* potassium barium americium oxide KBaAmO4 (space group I4mm): r2SCAN K 3p orbital occupancy per atom 5.9, band center ε_3p − E_VBM of occupied K states -12.81 eV, Ba 5p orbital occupancy per atom 5.9, band center ε_5p − E_VBM of occupied Ba states -11.62 eV, Am 6d orbital occupancy per atom 1.6, band center ε_6d − E_VBM of occupied Am states -3.32 eV
* ScNi2Ga2 intermetallic (space group I4/mmm): r2SCAN Ga 4p orbital occupancy per atom 2.5, occupied Ga 4p band center relative to the Fermi level -3.28 eV
* Zr6CuGa2 intermetallic (space group P-62m): r2SCAN Ga 4p orbital occupancy per atom 2.4, occupied Ga 4p band center relative to the Fermi level -1.98 eV
* K2SCl6 (space group Fm-3m): r²SCAN+rVV10 K 3p orbital occupancy per atom 6.0, band center ε_3p − E_VBM of occupied K states -11.90 eV, S 3p orbital occupancy per atom 3.2, Cl 3p orbital occupancy per atom 5.4, band center ε_3p − E_VBM of occupied Cl states -1.84 eV
* Mg5InSn4 intermetallic (space group P4/mmm): r2SCAN Sn 5p orbital occupancy per atom 3.3, occupied Sn 5p band center relative to the Fermi level -2.94 eV
* cadmium zinc telluride CdZn2Te3 (space group Cc): r²SCAN+rVV10 Te 5p orbital occupancy per atom 5.1, band center ε_5p − E_VBM of occupied Te states -2.31 eV
* lithium chromium rhodium oxide Li4CrRhO6 (space group P1): r²SCAN+U Cr 3d orbital occupancy per atom 4.0, band center ε_3d − E_VBM of occupied Cr states -3.38 eV, Rh 4d orbital occupancy per atom 7.0, band center ε_4d − E_VBM of occupied Rh states -3.51 eV, O 2p orbital occupancy per atom 5.0, band center ε_2p − E_VBM of occupied O states -3.49 eV
* vanadium nickel germanide V12NiGe3 (space group Pmmm): r2SCAN Ge 4p orbital occupancy per atom 3.3, occupied Ge 4p band center relative to the Fermi level -3.75 eV
* Y3Mg3CuSn2 intermetallic (space group P-62m): r2SCAN Sn 5p orbital occupancy per atom 3.6, occupied Sn 5p band center relative to the Fermi level -2.42 eV
* KLi2RhF6 (space group C2/c): r2SCAN K 3p orbital occupancy per atom 6.0, band center ε_3p − E_VBM of occupied K states -12.21 eV, Rh 4d orbital occupancy per atom 7.1, band center ε_4d − E_VBM of occupied Rh states -1.75 eV, F 2p orbital occupancy per atom 5.7, band center ε_2p − E_VBM of occupied F states -4.15 eV
* lutetium iron titanium oxide Lu2FeTiO6 (space group P-1): r²SCAN+U Lu 5d orbital occupancy per atom 1.2, band center ε_5d − E_VBM of occupied Lu states -4.59 eV, Lu 4f orbital occupancy per atom 14, band center ε_4f − E_VBM of occupied Lu states -3.79 eV, Fe 3d orbital occupancy per atom 6.2, band center ε_3d − E_VBM of occupied Fe states -3.41 eV
* Ba2GeTe5 (space group Cm): r²SCAN+rVV10 Ba 5p orbital occupancy per atom 6.0, band center ε_5p − E_VBM of occupied Ba states -13.85 eV, Ge 4s orbital occupancy per atom 1.5, band center ε_4s − E_VBM of occupied Ge states -9.33 eV, Ge 4p orbital occupancy per atom 2.6, Te 5s orbital occupancy per atom 1.9
* RbGeBr3 (space group R3m): r²SCAN+rVV10 Rb 4p orbital occupancy per atom 6.0, band center ε_4p − E_VBM of occupied Rb states -11.83 eV, Ge 4s orbital occupancy per atom 1.9, band center ε_4s − E_VBM of occupied Ge states -7.44 eV, Ge 4p orbital occupancy per atom 1.8, Br 4p orbital occupancy per atom 5.4
* Rb5GeP3 (space group Pnma): r²SCAN+rVV10 Rb 4p orbital occupancy per atom 6.0, band center ε_4p − E_VBM of occupied Rb states -12.15 eV, Ge 4s orbital occupancy per atom 1.3, band center ε_4s − E_VBM of occupied Ge states -9.24 eV, Ge 4p orbital occupancy per atom 2.6, P 3p orbital occupancy per atom 4.4
* rubidium titanium selenide Rb2TiSe3 (space group P-1): r²SCAN+rVV10 Rb 4p orbital occupancy per atom 6.0, band center ε_4p − E_VBM of occupied Rb states -10.15 eV, Ti 3d orbital occupancy per atom 2.7, band center ε_3d − E_VBM of occupied Ti states -1.63 eV, Se 4p orbital occupancy per atom 4.9, band center ε_4p − E_VBM of occupied Se states -1.35 eV
* C2H3MnN9O (space group P21/c): r²SCAN+rVV10 N 2p orbital occupancy per atom 3.2, band center ε_2p − E_VBM of occupied N states -5.17 eV, H 1s orbital occupancy per atom 0.4, band center ε_1s − E_VBM of occupied H states -8.23 eV
* yttrium copper zinc arsenide YCuZnAs2 (space group P3m1): r2SCAN Y 4d orbital occupancy per atom 2.1, Cu 3d orbital occupancy per atom 9.8, band center ε_3d − E_VBM of occupied Cu states -3.19 eV, Zn 3d orbital occupancy per atom 10, band center ε_3d − E_VBM of occupied Zn states -8.19 eV, As 4s orbital occupancy per atom 1.6
* YPdSn2 (space group P4/nmm): r2SCAN Sn 5p orbital occupancy per atom 2.7, occupied Sn 5p band center relative to the Fermi level -2.52 eV
* C10H14N2NiO6 (space group P21): r²SCAN+rVV10 N 2p orbital occupancy per atom 3.6, band center ε_2p − E_VBM of occupied N states -5.47 eV, H 1s orbital occupancy per atom 0.6, band center ε_1s − E_VBM of occupied H states -6.60 eV, Ni 3d orbital occupancy per atom 8.3, band center ε_3d − E_VBM of occupied Ni states -1.48 eV
* TiCu2Zn intermetallic (space group Fm-3m): r2SCAN Ti 3d orbital occupancy per atom 3.2, occupied Ti 3d band center relative to the Fermi level -1.88 eV, Cu 3d orbital occupancy per atom 9.7, occupied Cu 3d band center relative to the Fermi level -3.46 eV, Zn 3d orbital occupancy per atom 10, occupied Zn 3d band center relative to the Fermi level -7.30 eV
* ZnGa2Se2S2 (space group P1): r2SCAN Zn 3d orbital occupancy per atom 10, band center ε_3d − E_VBM of occupied Zn states -6.27 eV, Ga 4s orbital occupancy per atom 1.0, band center ε_4s − E_VBM of occupied Ga states -7.31 eV, Ga 4p orbital occupancy per atom 1.7, Se 4p orbital occupancy per atom 4.6
* Ag4InAl2 intermetallic (space group P3m1): r2SCAN Ag 4d orbital occupancy per atom 9.8, occupied Ag 4d band center relative to the Fermi level -5.38 eV, In 5s orbital occupancy per atom 1.2, occupied In 5s band center relative to the Fermi level -5.71 eV, In 5p orbital occupancy per atom 2.3, occupied In 5p band center relative to the Fermi level -4.18 eV
* Ti3ZnIn2 (space group P4/mmm): r2SCAN Ti 3d orbital occupancy per atom 3.0, occupied Ti 3d band center relative to the Fermi level -1.52 eV, Zn 3d orbital occupancy per atom 9.9, occupied Zn 3d band center relative to the Fermi level -7.37 eV, In 5s orbital occupancy per atom 1.1, occupied In 5s band center relative to the Fermi level -6.42 eV
* silver gold germanide Ag3Au2Ge (space group Imma): r2SCAN Ge 4p orbital occupancy per atom 3.1, occupied Ge 4p band center relative to the Fermi level -3.93 eV
* V4Mo2O13 (space group P1): r²SCAN+U V 3d orbital occupancy per atom 3.1, band center ε_3d − E_VBM of occupied V states -3.44 eV, Mo 4d orbital occupancy per atom 3.4, band center ε_4d − E_VBM of occupied Mo states -7.00 eV, O 2p orbital occupancy per atom 4.8, band center ε_2p − E_VBM of occupied O states -5.02 eV
* ScZn2Ga (space group P4/mmm): r2SCAN Sc 3d orbital occupancy per atom 2.3, occupied Sc 3d band center relative to the Fermi level -1.60 eV, Zn 3d orbital occupancy per atom 9.9, occupied Zn 3d band center relative to the Fermi level -7.26 eV, Ga 4s orbital occupancy per atom 1.4, occupied Ga 4s band center relative to the Fermi level -6.24 eV
* Au2ZnBi intermetallic (space group P21/m): r2SCAN Bi 6p orbital occupancy per atom 3.4, occupied Bi 6p band center relative to the Fermi level -3.40 eV
* barium ruthenium tin boride BaRu2Sn2B (space group P4/mmm): r2SCAN Ba 5p orbital occupancy per atom 5.9, occupied Ba 5p band center relative to the Fermi level -14.03 eV, Ru 4d orbital occupancy per atom 7.5, occupied Ru 4d band center relative to the Fermi level -2.84 eV, Sn 5s orbital occupancy per atom 1.5, occupied Sn 5s band center relative to the Fermi level -7.91 eV
* YSc2Cu4Si4 (space group Immm): r2SCAN Si 3p orbital occupancy per atom 3.4, occupied Si 3p band center relative to the Fermi level -3.25 eV
* Fe2AsS3 (space group Pm): r2SCAN Fe 3d orbital occupancy per atom 6.9, occupied Fe 3d band center relative to the Fermi level -1.92 eV, As 4s orbital occupancy per atom 1.7, occupied As 4s band center relative to the Fermi level -11.26 eV, As 4p orbital occupancy per atom 3.3, occupied As 4p band center relative to the Fermi level -3.99 eV
* rubidium silver europium fluoride Rb2AgEuF6 (space group P-1): r2SCAN Rb 4p orbital occupancy per atom 6.0, band center ε_4p − E_VBM of occupied Rb states -9.74 eV, Ag 4d orbital occupancy per atom 9.9, band center ε_4d − E_VBM of occupied Ag states -1.01 eV, Eu 5d orbital occupancy per atom 1.0, band center ε_5d − E_VBM of occupied Eu states -4.24 eV
* yttrium scandium arsenide Y3ScAs4 (space group P2/c): r2SCAN Y 4d orbital occupancy per atom 1.9, Sc 3d orbital occupancy per atom 1.7, occupied Sc 3d band center relative to the Fermi level -2.23 eV, As 4s orbital occupancy per atom 1.5, occupied As 4s band center relative to the Fermi level -10.43 eV, As 4p orbital occupancy per atom 4.0